formula & space group & case & method & result & experiment \\
\hline
CsCl-type GaCo & - & (110)-oriented surface, 10.2 Å slab & DFT (PBE) & density of states within about 0.2 eV of the Fermi energy 0.679 states/eV per atom & - \\
HfTiS2Se2 & - & In substituting for Hf in a sheet, 16.7% In & DFT (PBE) & separation of the outermost nuclei along the surface normal 3.130 Å; mean dopant-site bond length (CN = 6) 2.706 Å; per-atom area change ΔA/A0 0.123 % & - \\
SnPdZr & #216 & substitutional aluminum on the tin site, 1 out of 8 & PET-OMAD-S (machine-learned potential) & ΔE_sub 0.6 eV & - \\
Pd₅Ti₃ & #123 & - & DFT (PBE) & a-axis lattice constant 3.301 Å; c-axis length 11.52 Å; crystal density 8.934 g/cm3; avg. NN distance rNN 2.679 Å; shortest interatomic distance 2.628 Å & a = 3.263, c = 11.436 Å (tetragonal tP8) \\